Formula & Symmetry & Case & Method & Density of states within about 0.4 eV of the Fermi energy [states/eV per atom] \\
\hline
In-Bi compound In$_4$Bi$_3$ & R$\bar{3}$ & - & DFT (LDA) & 0.476 \\
Ca$_2$Pd$_3$NiAs$_4$ (calcium palladium nickel arsenide) & P$\bar{4}$m2 & neutral Ni interstitial, 30-atom cell & DFT (LDA) & 0.495 \\
W-Mo-Pt compound WMo$_2$Pt & Amm2 & Ta on the Mo site (site 2 of 3), 1 in 16 & N12 & 0.861 \\
ScRh2NiB & P4/mmm & neutral Ni vacancy, 30-atom cell & r²SCAN+rVV10 & 0.206 \\